Relaxed structures from a DFT study of the reaction NH3 → NH2* + H* (dissociative adsorption) on bare Ti(0001)

They can include metastable forms and reference structures, such as a clean host or a free molecule. Learned potentials proposed many of the starting structures, and made any amorphous part.

A slab (H3NTi64, net moment 0.9 μB), relaxed in r2SCAN+rVV10 with the first 32 atoms held:
68
Lattice="11.7103 0 0 -5.8552 10.1414 0 0 0 22.5" pbc="T T F"
Ti 0 1.69 6
Ti 2.928 1.69 6
Ti 5.855 1.69 6
Ti 8.783 1.69 6
Ti -1.464 4.226 6
Ti 1.464 4.226 6
Ti 4.391 4.226 6
Ti 7.319 4.226 6
Ti -2.928 6.761 6
Ti 0 6.761 6
Ti 2.928 6.761 6
Ti 5.855 6.761 6
Ti -4.391 9.296 6
Ti -1.464 9.296 6
Ti 1.464 9.296 6
Ti 4.391 9.296 6
Ti 1.464 0.845 8.313
Ti 4.391 0.845 8.313
Ti 7.319 0.845 8.313
Ti 10.246 0.845 8.313
Ti 0 3.381 8.313
Ti 2.928 3.381 8.313
Ti 5.855 3.381 8.313
Ti 8.783 3.381 8.313
Ti -1.464 5.916 8.313
Ti 1.464 5.916 8.313
Ti 4.391 5.916 8.313
Ti 7.319 5.916 8.313
Ti -2.928 8.451 8.313
Ti 0 8.451 8.313
Ti 2.928 8.451 8.313
Ti 5.855 8.451 8.313
Ti 7.319 4.27 10.74
Ti -1.503 9.274 10.739
Ti 4.43 9.274 10.739
Ti -0.008 1.713 10.763
Ti 2.935 1.713 10.763
Ti 5.919 1.653 10.791
Ti 8.719 1.653 10.791
Ti -1.448 4.207 10.763
Ti 1.464 4.226 10.794
Ti 4.376 4.206 10.762
Ti -2.932 6.764 10.776
Ti 0.024 6.756 10.763
Ti 2.903 6.756 10.763
Ti 5.859 6.763 10.776
Ti -4.391 9.292 10.776
Ti 1.464 9.371 10.79
Ti 4.404 0.838 12.916
Ti 10.234 0.838 12.917
Ti 5.867 3.373 12.917
Ti 8.77 3.373 12.917
Ti 0 8.466 12.917
Ti 2.928 8.465 12.916
Ti 1.463 0.848 12.951
Ti -0.001 3.38 12.994
Ti 2.928 3.38 12.995
Ti -1.461 5.914 12.951
Ti 1.464 5.917 12.995
Ti 4.388 5.914 12.951
Ti 7.319 5.921 12.987
Ti -2.932 8.449 12.988
Ti 5.86 8.449 12.988
Ti 7.319 0.845 13.265
N 7.32 0.845 15.524
H 6.499 0.37 15.888
H 8.142 0.37 15.888
H 7.32 1.792 15.89

A slab (H3NTi64, net moment 2.3 μB), relaxed in r2SCAN+rVV10 with the first 32 atoms held:
68
Lattice="11.7103 0 0 -5.8552 10.1414 0 0 0 22.5" pbc="T T F"
Ti 0 1.69 6
Ti 2.928 1.69 6
Ti 5.855 1.69 6
Ti 8.783 1.69 6
Ti -1.464 4.226 6
Ti 1.464 4.226 6
Ti 4.391 4.226 6
Ti 7.319 4.226 6
Ti -2.928 6.761 6
Ti 0 6.761 6
Ti 2.928 6.761 6
Ti 5.855 6.761 6
Ti -4.391 9.296 6
Ti -1.464 9.296 6
Ti 1.464 9.296 6
Ti 4.391 9.296 6
Ti 1.464 0.845 8.313
Ti 4.391 0.845 8.313
Ti 7.319 0.845 8.313
Ti 10.246 0.845 8.313
Ti 0 3.381 8.313
Ti 2.928 3.381 8.313
Ti 5.855 3.381 8.313
Ti 8.783 3.381 8.313
Ti -1.464 5.916 8.313
Ti 1.464 5.916 8.313
Ti 4.391 5.916 8.313
Ti 7.319 5.916 8.313
Ti -2.928 8.451 8.313
Ti 0 8.451 8.313
Ti 2.928 8.451 8.313
Ti 5.855 8.451 8.313
Ti 0.006 1.691 10.761
Ti 2.922 1.692 10.761
Ti 5.856 1.691 10.78
Ti 8.782 1.69 10.78
Ti -1.469 4.223 10.76
Ti 1.464 4.226 10.781
Ti 4.396 4.222 10.76
Ti 7.318 4.225 10.778
Ti -2.922 6.765 10.761
Ti 0.002 6.758 10.781
Ti 2.926 6.759 10.781
Ti 5.849 6.765 10.762
Ti -4.39 9.295 10.784
Ti -1.464 9.289 10.762
Ti 1.464 9.3 10.76
Ti 4.393 9.29 10.762
Ti 7.32 5.936 12.949
Ti 4.375 0.835 12.951
Ti 7.319 0.837 12.973
Ti 10.263 0.835 12.951
Ti 1.464 0.854 12.973
Ti -0.016 3.377 12.964
Ti 2.944 3.377 12.965
Ti 5.85 3.384 12.974
Ti 8.786 3.383 12.973
Ti -1.473 5.904 12.965
Ti 1.464 5.915 12.983
Ti 4.401 5.903 12.965
Ti -2.919 8.446 12.974
Ti 5.848 8.447 12.973
Ti 0.006 8.464 12.965
Ti 2.923 8.464 12.964
N 7.321 2.54 14.924
H 7.322 1.597 15.332
H 6.503 3.01 15.335
H 8.136 3.013 15.334

A slab (H3NTi64, net moment 0.9 μB), relaxed in r2SCAN+rVV10 with the first 32 atoms held:
68
Lattice="11.7103 0 0 -5.8552 10.1414 0 0 0 22.5" pbc="T T F"
Ti 0 1.69 6
Ti 2.928 1.69 6
Ti 5.855 1.69 6
Ti 8.783 1.69 6
Ti -1.464 4.226 6
Ti 1.464 4.226 6
Ti 4.391 4.226 6
Ti 7.319 4.226 6
Ti -2.928 6.761 6
Ti 0 6.761 6
Ti 2.928 6.761 6
Ti 5.855 6.761 6
Ti -4.391 9.296 6
Ti -1.464 9.296 6
Ti 1.464 9.296 6
Ti 4.391 9.296 6
Ti 1.464 0.845 8.313
Ti 4.391 0.845 8.313
Ti 7.319 0.845 8.313
Ti 10.246 0.845 8.313
Ti 0 3.38 8.313
Ti 2.928 3.38 8.313
Ti 5.855 3.38 8.313
Ti 8.783 3.38 8.313
Ti -1.464 5.916 8.313
Ti 1.464 5.916 8.313
Ti 4.391 5.916 8.313
Ti 7.319 5.916 8.313
Ti -2.928 8.451 8.313
Ti 0 8.451 8.313
Ti 2.928 8.451 8.313
Ti 5.855 8.451 8.313
Ti 7.319 4.269 10.74
Ti -1.502 9.274 10.741
Ti 4.43 9.274 10.74
Ti -0.008 1.713 10.762
Ti 2.936 1.713 10.762
Ti 5.919 1.654 10.792
Ti 8.719 1.653 10.791
Ti -1.448 4.207 10.762
Ti 1.464 4.226 10.793
Ti 4.376 4.206 10.762
Ti -2.931 6.763 10.776
Ti 0.024 6.756 10.762
Ti 2.903 6.756 10.762
Ti 5.859 6.763 10.776
Ti -4.391 9.292 10.776
Ti 1.464 9.37 10.792
Ti 4.402 0.838 12.917
Ti 10.235 0.838 12.917
Ti 5.868 3.375 12.918
Ti 8.77 3.375 12.917
Ti 4.389 5.914 12.95
Ti -0.001 8.464 12.917
Ti 2.929 8.464 12.917
Ti 1.464 0.848 12.95
Ti -0.001 3.38 12.993
Ti 2.929 3.38 12.994
Ti -1.46 5.914 12.95
Ti 1.464 5.917 12.994
Ti 7.32 5.921 12.987
Ti -2.933 8.447 12.988
Ti 5.861 8.448 12.987
Ti 7.319 0.844 13.259
N 7.314 0.846 15.517
H 6.49 1.316 15.881
H 8.133 1.325 15.88
H 1.464 10.039 15.879

A slab (H3NTi64, net moment 2.8 μB), relaxed in r2SCAN+rVV10 with the first 32 atoms held:
68
Lattice="11.7103 0 0 -5.8552 10.1414 0 0 0 22.5" pbc="T T F"
Ti 0 1.69 6
Ti 2.928 1.69 6
Ti 5.855 1.69 6
Ti 8.783 1.69 6
Ti -1.464 4.226 6
Ti 1.464 4.226 6
Ti 4.391 4.226 6
Ti 7.319 4.226 6
Ti -2.928 6.761 6
Ti 0 6.761 6
Ti 2.928 6.761 6
Ti 5.855 6.761 6
Ti -4.391 9.296 6
Ti -1.464 9.296 6
Ti 1.464 9.296 6
Ti 4.391 9.296 6
Ti 1.464 0.845 8.313
Ti 4.391 0.845 8.313
Ti 7.319 0.845 8.313
Ti 10.246 0.845 8.313
Ti 0 3.381 8.313
Ti 2.928 3.381 8.313
Ti 5.855 3.381 8.313
Ti 8.783 3.381 8.313
Ti -1.464 5.916 8.313
Ti 1.464 5.916 8.313
Ti 4.391 5.916 8.313
Ti 7.319 5.916 8.313
Ti -2.928 8.451 8.313
Ti 0 8.451 8.313
Ti 2.928 8.451 8.313
Ti 5.855 8.451 8.313
Ti 5.893 1.674 10.733
Ti -1.448 4.232 10.741
Ti 7.295 4.231 10.745
Ti -0.006 6.74 10.744
Ti -1.487 9.31 10.749
Ti 8.78 1.629 10.8
Ti -0.027 1.683 10.776
Ti 2.934 1.718 10.778
Ti 1.472 4.224 10.782
Ti 4.38 4.213 10.788
Ti 5.869 6.746 10.751
Ti -2.922 6.753 10.79
Ti 2.924 6.791 10.776
Ti -4.373 9.295 10.754
Ti 1.47 9.31 10.775
Ti 4.409 9.289 10.777
Ti 1.474 0.837 12.949
Ti 8.788 3.399 12.883
Ti -0.032 8.427 12.897
Ti 5.897 8.425 12.93
Ti 10.262 0.803 13.029
Ti 4.426 0.875 12.974
Ti 5.851 3.329 12.986
Ti -0.01 3.372 12.965
Ti 2.907 3.401 13.003
Ti -1.455 5.904 12.974
Ti 1.47 5.945 12.962
Ti 4.398 5.938 12.955
Ti 7.312 5.899 12.974
Ti -2.924 8.453 12.977
Ti 2.936 8.518 12.993
Ti 7.255 0.847 13.074
H 5.818 1.699 14.097
N 8.737 0.046 14.455
H 8.935 0.896 14.997
H 2.762 9.48 15.185

A slab (H3NTi64, net moment 3 μB), relaxed in r2SCAN+rVV10 with the first 32 atoms held:
68
Lattice="11.7103 0 0 -5.8552 10.1414 0 0 0 22.5" pbc="T T F"
Ti 0 1.69 6
Ti 2.928 1.69 6
Ti 5.855 1.69 6
Ti 8.783 1.69 6
Ti -1.464 4.226 6
Ti 1.464 4.226 6
Ti 4.391 4.226 6
Ti 7.319 4.226 6
Ti -2.928 6.761 6
Ti 0 6.761 6
Ti 2.928 6.761 6
Ti 5.855 6.761 6
Ti -4.391 9.296 6
Ti -1.464 9.296 6
Ti 1.464 9.296 6
Ti 4.391 9.296 6
Ti 1.464 0.845 8.313
Ti 4.391 0.845 8.313
Ti 7.319 0.845 8.313
Ti 10.246 0.845 8.313
Ti 0 3.381 8.313
Ti 2.928 3.381 8.313
Ti 5.855 3.381 8.313
Ti 8.783 3.381 8.313
Ti -1.464 5.916 8.313
Ti 1.464 5.916 8.313
Ti 4.391 5.916 8.313
Ti 7.319 5.916 8.313
Ti -2.928 8.451 8.313
Ti 0 8.451 8.313
Ti 2.928 8.451 8.313
Ti 5.855 8.451 8.313
Ti 7.331 4.231 10.737
Ti 2.948 6.767 10.749
Ti -4.404 9.297 10.743
Ti 5.862 1.615 10.806
Ti -0.018 1.712 10.768
Ti 2.957 1.691 10.776
Ti 8.754 1.674 10.784
Ti -1.446 4.228 10.779
Ti 1.46 4.213 10.788
Ti 4.368 4.229 10.751
Ti -2.939 6.738 10.756
Ti 5.863 6.743 10.776
Ti -0.009 6.788 10.76
Ti -1.483 9.297 10.768
Ti 1.478 9.287 10.781
Ti 4.407 9.306 10.76
Ti 1.448 0.851 12.934
Ti 5.859 3.382 12.887
Ti 1.466 5.96 12.938
Ti -2.97 8.427 12.919
Ti 4.357 0.812 13.038
Ti 10.235 0.838 12.992
Ti -0.002 3.385 12.993
Ti 2.936 3.375 12.982
Ti 8.782 3.383 12.951
Ti -1.452 5.944 12.962
Ti 4.383 5.908 12.965
Ti 7.321 5.894 12.974
Ti 5.859 8.436 12.957
Ti -0.014 8.512 12.975
Ti 2.972 8.464 12.962
Ti 7.367 0.795 13.071
H 2.986 10.103 14.073
N 5.833 0.026 14.449
H 5.811 0.918 14.96
H 0.002 9.473 15.198

A slab (H3NTi64, net moment 2.9 μB), relaxed in r2SCAN+rVV10 with the first 32 atoms held:
68
Lattice="11.7103 0 0 -5.8552 10.1414 0 0 0 22.5" pbc="T T F"
Ti 0 1.69 6
Ti 2.928 1.69 6
Ti 5.855 1.69 6
Ti 8.783 1.69 6
Ti -1.464 4.226 6
Ti 1.464 4.226 6
Ti 4.391 4.226 6
Ti 7.319 4.226 6
Ti -2.928 6.761 6
Ti 0 6.761 6
Ti 2.928 6.761 6
Ti 5.855 6.761 6
Ti -4.391 9.296 6
Ti -1.464 9.296 6
Ti 1.464 9.296 6
Ti 4.391 9.296 6
Ti 1.464 0.845 8.313
Ti 4.391 0.845 8.313
Ti 7.319 0.845 8.313
Ti 10.246 0.845 8.313
Ti 0 3.381 8.313
Ti 2.928 3.381 8.313
Ti 5.855 3.381 8.313
Ti 8.783 3.381 8.313
Ti -1.464 5.916 8.313
Ti 1.464 5.916 8.313
Ti 4.391 5.916 8.313
Ti 7.319 5.916 8.313
Ti -2.928 8.451 8.313
Ti 0 8.451 8.313
Ti 2.928 8.451 8.313
Ti 5.855 8.451 8.313
Ti 2.933 1.678 10.748
Ti -2.924 6.777 10.746
Ti 4.393 9.281 10.742
Ti 0.013 1.705 10.752
Ti 5.881 1.699 10.799
Ti 8.733 1.7 10.792
Ti -1.477 4.201 10.771
Ti 1.454 4.227 10.794
Ti 4.413 4.215 10.762
Ti 7.324 4.259 10.76
Ti 2.913 6.74 10.77
Ti 0.021 6.766 10.774
Ti 5.839 6.781 10.761
Ti -4.406 9.298 10.777
Ti -1.463 9.28 10.757
Ti 1.456 9.328 10.787
Ti 4.404 0.813 12.949
Ti 10.254 0.837 12.898
Ti 2.96 3.361 12.949
Ti -1.469 5.914 12.937
Ti 7.318 5.972 12.93
Ti 2.93 8.435 12.944
Ti 1.471 0.863 12.96
Ti -0.027 3.372 12.984
Ti 5.908 3.406 12.988
Ti 8.736 3.396 12.996
Ti 1.457 5.91 12.993
Ti 4.396 5.902 12.957
Ti -2.935 8.462 12.96
Ti -0.005 8.467 12.997
Ti 5.845 8.465 12.977
Ti 7.298 0.81 13.096
H -0.062 10.116 14.074
N 7.321 2.488 14.461
H 8.132 2.524 15.087
H 6.539 2.564 15.118

A slab (H3NTi64, net moment 2.9 μB), relaxed in r2SCAN+rVV10 with the first 32 atoms held:
68
Lattice="11.7103 0 0 -5.8552 10.1414 0 0 0 22.5" pbc="T T F"
Ti 0 1.69 6
Ti 2.928 1.69 6
Ti 5.855 1.69 6
Ti 8.783 1.69 6
Ti -1.464 4.226 6
Ti 1.464 4.226 6
Ti 4.391 4.226 6
Ti 7.319 4.226 6
Ti -2.928 6.761 6
Ti 0 6.761 6
Ti 2.928 6.761 6
Ti 5.855 6.761 6
Ti -4.391 9.296 6
Ti -1.464 9.296 6
Ti 1.464 9.296 6
Ti 4.391 9.296 6
Ti 1.464 0.845 8.313
Ti 4.391 0.845 8.313
Ti 7.319 0.845 8.313
Ti 10.246 0.845 8.313
Ti 0 3.38 8.313
Ti 2.928 3.38 8.313
Ti 5.855 3.38 8.313
Ti 8.783 3.38 8.313
Ti -1.464 5.916 8.313
Ti 1.464 5.916 8.313
Ti 4.391 5.916 8.313
Ti 7.319 5.916 8.313
Ti -2.928 8.451 8.313
Ti 0 8.451 8.313
Ti 2.928 8.451 8.313
Ti 5.855 8.451 8.313
Ti 7.331 4.236 10.741
Ti 2.933 6.773 10.746
Ti -4.406 9.289 10.744
Ti -0.014 1.701 10.777
Ti 2.956 1.691 10.77
Ti 5.875 1.656 10.787
Ti 8.763 1.666 10.787
Ti -1.435 4.223 10.768
Ti 1.47 4.215 10.794
Ti 4.375 4.231 10.753
Ti -2.934 6.736 10.762
Ti -0.001 6.783 10.761
Ti 5.859 6.75 10.777
Ti -1.496 9.283 10.762
Ti 1.433 9.318 10.804
Ti 4.402 9.306 10.756
Ti 1.478 0.838 12.938
Ti 5.859 3.399 12.904
Ti 8.796 3.394 12.941
Ti 1.465 5.951 12.949
Ti -2.977 8.423 12.931
Ti 2.946 8.48 12.946
Ti 4.418 0.8 12.988
Ti 10.233 0.832 13.001
Ti 0.01 3.375 12.992
Ti 2.953 3.359 12.984
Ti -1.453 5.922 12.958
Ti 4.37 5.915 12.959
Ti 7.31 5.903 12.976
Ti 5.848 8.445 12.959
Ti -0.055 8.471 12.995
Ti 7.355 0.856 13.095
H 2.973 10.101 14.074
N 5.899 0.015 14.46
H 5.393 0.622 15.113
H 0.466 9.469 15.091
